Computed values

Compound	Space group	System	Method	Remark	Result
silanol-terminated alpha-quartz SiO2 (0001) surface, 9.7 OH nm⁻², all geminal	-	etch step (*O)2SiF2 + HF(g) + H2O(g) → (*O)SiF3 + *OH + H2O(g) (HF breaking the Si-O back bond, with H2O as the proton's relay), cell area 1.44 nm²	r2SCAN+rVV10	the saddle covers only a later part of the step	ZPE correction to Ea (from the adsorbed state) 0.05 eV; zero-point vibrational energy correction to the TS energy, with separated reactants as the zero of energy 0.23 eV
the gas-phase dissociative ionization e⁻ + VO(OiPr) → V(OiPr)⁺ + O + 2 e⁻	-	-	B2GP-PLYP-D3(BJ)//ωB97X-D3(BJ)	not checked against measurements	minimum energy thermochemically required for the reaction at 0 K 12.89 eV
electron-impact cracking of NiF(OH) gas to NiF⁺ + OH + 2e⁻	-	-	CCSD(T)//ωB97X-D3(BJ)	not checked against measurements	minimum energy thermochemically required for the reaction at 0 K 13.45 eV
HO2⁻-driven oxidation in aqueous medium of the Ge–Si bond in a cluster mimicking SiGe beneath a native oxide film (Ge(OSiH3)2(SiH3)-SiH3)	-	stepwise oxidation mechanism, 3 additional explicit waters, etchant concentration 1 mol/L	ωB97M-V/SMD//B3LYP-D4	this method missed its lab check; ωB97M-V's barriers for Ge and SiGe are far above those from measured etch rates	Gibbs energy of activation at 25 °C taken as the largest increase from the reactants or any preceding minimum 38.1 kJ mol⁻¹; log10 of the Eyring rate constant per bond (s⁻¹) at 25 °C and 1 M etchant 6.1
the gas-phase dissociation MoCpH(CO)2⁻ → MoH(CO)2 + Cp⁻	-	-	ωB97M-V//ωB97X-D3(BJ)	not checked against measurements	dissociation energy D_0 4.35 eV
amorphous InGaZnO4	-	In atom (with a share of the trapped electrons; neighbours O at 2.14, 2.18, 2.30 and 2.32 Å; nearest metal Ga at 2.61 Å; 1.52 Å from the defect) at an O vacancy holding one H (charge -1; as H on metal; the missing O was bonded to 1 In, 1 Ga and 1 Zn; nearest metals In at 1.5 Å, Ga at 1.6 Å, Ga at 2.6 Å, Ga at 3.5 Å and Ga at 3.6 Å)	LAK ΔSCF on r2SCAN geometries	not checked against measurements; a learned potential made the glass; the structure isn't a minimum in HSE06; metals trap two of the electrons, and in HSE06 such forms are almost never as stable as charge +1; without the cell's charged background, about 0.2 eV higher per unit of positive charge	ΔBE(In 3d) relative to the In mean in the defect-free film -0.45 eV
hexagonal HfReSi	P-62m	crystal structure from r2SCAN	PBEsol + Boltzmann transport with a constant mean free path	the same calculation in r2SCAN missed its lab check; so anisotropic that a polycrystal's value can lie far from the mean	low-field Hall coefficient R0 for H ∥ a at T = 295 K 13.1 ×10⁻¹⁰ m³/C; ordinary weak-field Hall coefficient at 295 K with the field along the c axis (negative for electron-like carriers) 30.5 ×10⁻¹⁰ m³/C; orientation-averaged normal Hall coefficient at 295 K (low field, negative for n-type conduction) 18.9 ×10⁻¹⁰ m³/C
amorphous In-Ga-Zn oxide (In:Ga:Zn = 1:1:2)	-	Ga atom (bonded to 4 O; 3.39 Å from the defect) at an O vacancy holding two H (charge 0; as two H on metals; the missing O was bonded to 2 In and 2 Zn; nearest metals Zn at 1.8 Å, In at 2.2 Å, In at 2.4 Å, Zn at 3.0 Å and Ga at 3.4 Å)	HSE06 on r2SCAN geometries	such values missed their lab check; a learned potential made the glass	quadrupole interaction constant C_Q of the ⁷¹Ga nucleus -11.7 MHz
Cl-terminated Si(100)-(2×1) (one Cl per dimer atom)	-	etch step (*Si)2(*SiCl)Si• + CF4(g) → (*Si)2(*SiCl)SiF + CF3(g) (the dangling bond taking F from CF4), in-plane cell area of 1.18 nm²	rev-vdW-DF2//r2SCAN+rVV10	not checked against measurements	adsorption energy E_ads before reaction (negative = exothermic) -0.15 eV; energy of reaction for infinitely separated reactants and products -0.18 eV; final-state energy relative to the separated reactants (products still adsorbed) -0.33 eV; desorption energy of the gas-phase product 0.15 eV
abstraction reaction MoBr4 + H → MoBr3 + HBr in the gas phase	-	-	transition-state theory with Eckart tunneling on ωB97M-V//ωB97X-D3(BJ)	not checked against measurements	log10 k_HPL at 100 °C (k in cm³/molecule/s) -12.5; log10 k_HPL at 200 °C (k in cm³/molecule/s) -11.9; log10 k_HPL at 300 °C (k in cm³/molecule/s) -11.5; log10 k_HPL at 400 °C (k in cm³/molecule/s) -11.2
a-Al2O3	-	reaction Al-O + H2S → Al-SH + H-O of one molecule with one Al-O bond, one site selected for a low-lying transition state and product, d(Al–O) = 1.88 Å, ∠Al–O–Al = 94° and 131° involving this bond, attacked Al with 5 O neighbors, leaving O with 3 Al	PBE0-D3(BJ) on r2SCAN+rVV10 geometries	a learned potential made the glass; the attacked bond doesn't fully break; a higher saddle may lie on the way	theoretical Γ-point band gap of the cell at the transition state 6.14 eV
In-substituted 4H-SiC (P63mc, 2.08% of Si atoms replaced, dopant density 1.0×10²¹ cm⁻³)	-	uncharged dopants in a regular array, each on a hexagonal site next to 4 carbon atoms, r2SCAN lattice as before doping, 3m symmetry at the dopant, SOC ignored	r2SCAN	not checked against measurements; another form is close in energy, and other methods may prefer it	VBM shift upon doping, with host-core alignment 0.117 eV; spectral weight retained by the valence band edge 77 %; In character at the top of the valence band 5.6 %; conduction-band shift ΔEc relative to the undoped crystal, aligned at the host cores 0.080 eV; CBM spectral weight 97 %; projection of the CBM state onto In 1.1 %
one Ti atom on free-standing monolayer 1T-PtSe2 with one Pt vacancy	-	-	r2SCAN+rVV10	this method missed its lab check; may not be converged; the atom pulls one of the sheet's from its place; a much deeper state that heals the lattice may be missing	−ΔE_ads at the most stable site, relative to the free atom 10.51 eV; energy relative to bulk Ti at its deepest site -5.63 eV
vacuum-separated HfO2 (110) slab containing 8 cation planes and constructed from the non-centrosymmetric orthorhombic structure (space group Pca2_1)	-	polar direction c, strained -3% along both in-plane directions, no surface passivation	r2SCAN+rVV10	not checked against measurements	energy of the equally strained parent crystal relative to the unstrained bulk monoclinic (P21/c) phase 136.6 meV per cation
Si–O bond cleavage in SiF3-OB(OH)2 (a borosilicate glass cluster model) by HF in aqueous solution	-	3 additional explicit water molecules, 1 M etchant, associative mechanism	ωB97M-V/C-PCM//B3LYP-D4	this method missed its lab check	ΔGRC relative to isolated reactants (T = 25 °C) 32.6 kJ mol⁻¹; G_rel of the Si–F bond-forming, H-transfer transition state TS1 (25 °C, zero at separated reactants) 37.1 kJ mol⁻¹; ΔG of the first intermediate (adduct) vs. separated reactants at 25 °C 6.3 kJ mol⁻¹; Gibbs free energy ΔG at 25 °C of the second transition state, in which the Si–O bond forms and hydrogen is transferred, referenced to infinitely separated reactants 34.2 kJ mol⁻¹; ΔG(separated reactants → adduct Int2) at 25 °C 15.4 kJ mol⁻¹; free energy of adduct intermediate IM3 with respect to the isolated reactants at 25 °C -2.3 kJ mol⁻¹
gas-phase reaction AgCl(PH3) → AgCl + PH3	-	-	a collision-limit estimate on ωB97M(2)//PBE0-D3(BJ)	not checked against measurements	log10 of an upper bound on the high-pressure rate constant in s⁻¹ at 200 °C 2.4; log10 of an upper bound on the high-pressure rate constant in s⁻¹ at 300 °C 5.0; log10 of an upper bound on the high-pressure rate constant in s⁻¹ at 400 °C 6.8
bare Ru(0001)	-	F atom (bonded to C; F-C 1.34 Å; one of 3 alike) of intact adsorbed hexafluoroacetylacetone (enol), coverage 0.99 per nm²	r2SCAN ΔSCF on r2SCAN+rVV10 geometries	its lab check passed, but had no case like this	F 1s XPS peak position on a Fermi-referenced binding-energy scale calibrated with one measured line 687.63 eV
rhombohedral Al5Mo	R-3c	(0001)-oriented single crystal, current direction [11-20], completely diffuse boundary scattering at the surfaces	r2SCAN + a Boltzmann size-effect model	not checked against measurements; its bulk resistivity comes from a calculation that missed its lab check	electrical resistivity as a 5 nm thin film at 295 K 47.6 μΩ cm; electrical resistivity as a 10 nm thin film at 295 K 34.4 μΩ cm; electrical resistivity as a 20 nm thin film at 295 K 27.3 μΩ cm
the reaction Ir(CH2CHCH2)(CO)2* → Ir(CH2CHCH2)(CO)* + CO* on Ir(111)	-	-	rev-vdW-DF2	this method puts whole depositions too far uphill	surface reaction energy ΔE, each adsorbate in its own cell -0.30 eV
thermal ALD of RuSi on Ru/Si-terminated CsCl-type RuSi(110) from Ru(acac)3, then SiH3CH3	-	doses: 10 Pa for 2 s then 100 Pa for 10 s, with 5 s purges, acac: acetylacetonate	a mean-field microkinetic model on optB88-vdW//rev-vdW-DF2 (worse than guessing on published processes)	this model missed its lab check; the model has no sink for the precursor's carbon, so any that stays limits growth; saturation is unsure, as dense layers rebuild the surface; no growth of RuSi, with solid C favoured; that may be false, as this functional puts deposition too far uphill; not yet steady	net GPC (Ru, 100 °C) 0.00 atoms/nm²; net GPC (Si, 100 °C) 0.011 atoms/nm²
a-Hf2Si2O5N2	-	reaction Si-N + NH3 → Si-NH2 + H-N of one molecule with one Si-N bond, at one 1.78 Å bond picked for a low transition state and for a low product, with the attacked Si bonded to 3 O and 1 N, and the leaving N to 3 Si at angles of 116° and 120° to the bond	rev-vdW-DF2 on r2SCAN+rVV10 geometries	barely checked against measurements; a learned potential made the glass; probably about 0.2 eV too low, to judge by coupled cluster on molecules; the search is unsure in glasses with a metal	transition state energy ETS (referenced to the free gas and pristine glass) 0.26 eV; activation energy relative to the molecule's lowest-energy state next to the bond 0.26 eV
amorphous indium gallium oxide with an atomic In:Ga ratio of 3:1	-	O atom (neighbours Ga at 1.91 Å (which has 5 O), Ga at 1.92 Å (5 O), In at 2.13 Å (5 O); H at 2.28 Å; 2.28 Å from the defect) at interstitial H (charge -1; as H on metal; nearest metals In at 1.7 Å, Ga at 2.3 Å, In at 3.0 Å, Ga at 3.2 Å and Ga at 3.2 Å)	HSE06 on r2SCAN geometries	such values missed their lab check; a learned potential made the glass; the structure isn't a minimum in HSE06; usually not the lowest form at this charge; includes a lasting rearrangement of the glass	¹⁷O QCC (C_Q) 6.54 MHz; asymmetry parameter of the nuclear quadrupole interaction 0.28
monoclinic zirconium oxide	-	Sb-on-Zr substitution (Sb_Zr), charge state +1	HSE06	-	on-site spring constant k_min of antimony in the most compliant direction 27.4 eV/Å²; middle eigenvalue of the on-site force-constant matrix of Sb 35.9 eV/Å²; on-site force constant of Sb along the stiffest direction 36.8 eV/Å²
Mo(110) bearing 3.6 terrace F per nm²	-	etch step *MoF3 + *F → MoF4(g) (the Mo is an adatom, and takes F from the terrace), cell area 1.12 nm²	RPBE//r2SCAN+rVV10	not checked against measurements; a structure isn't fully relaxed; the open-shell product is less sure	desorption energy (E_des) of the gas-phase product 2.43 eV; E_des (from the most stable adsorbed form found) 2.91 eV